Task: estimate the r2SCAN result for Si substituting for Ge in MnP-type PdGe (Pnma) (6.25% Si).
Answer: density of states within about 0.4 eV of the Fermi energy 0.269 states/eV per atom

Q: What does PBE give for Co₃PdSi₄ (R3)?
A: The density of states within about 0.4 eV of the Fermi energy is 0.351 states/eV per atom.

Q: What does r2SCAN give for a neutral Cu vacancy in CoCu2Al3 (P4/mmm) (24-atom cell)?
A: The density of states within about 0.4 eV of the Fermi energy is 0.205 states/eV per atom, the near-EF spin polarization is 18.92 %, the net spin magnetization integrated over the cell is 2.693 μ_B and the maximum spin magnetic moment on a single atom is 0.882 μ_B.

Q: What does RPBE give for a sheet of CuC2N2S2?
A: The density of states within about 0.4 eV of the Fermi energy is 0.252 states/eV per atom.

Q: What does PBE+D3(BJ) give for C₄Ge₂Si₅Sn (P3m1)?
A: The density of states within about 0.4 eV of the Fermi energy is 0.169 states/eV per atom.

Q: What does PBEsol give for LiPd₇ (Fm-3m) (remark: doubtful)?
A: The density of states within about 0.4 eV of the Fermi energy is 1.138 states/eV per atom.

Q: What does PBE+D3(BJ) give for neutral V_Mo in MoNbS₂Se₂ (P3m1) (24-atom simulation cell)?
A: The density of states within about 0.4 eV of the Fermi energy is 0.578 states/eV per atom.

Task: estimate the PBEsol result for AlGaMn₂Sn₂ (P4mm).
Answer: density of states within about 0.4 eV of the Fermi energy 0.600 states/eV per atom, near-EF spin polarization -15.58 % and maximum spin magnetic moment on a single atom 2.205 μ_B